According to r2SCAN meta-GGA, the 12 O atoms (those within 4 Å of the defect) at interstitial H (charge -1; as H on metal; nearest metals Zn at 1.7 Å, In at 2.2 Å, In at 2.2 Å, Ga at 2.9 Å and In at 3.3 Å) in amorphous InGaZnO<sub>4</sub> with a low mass density of 4.75 g cm⁻³ (remark: not checked against measurements; a learned potential made the glass; usually not the lowest form at this charge; includes a lasting rearrangement of the glass; without the cell's charged background, about 0.2 eV higher per unit of positive charge) has an average initial-state O 1s BE shift vs. the same atoms in the defect-free cell of -0.19 eV.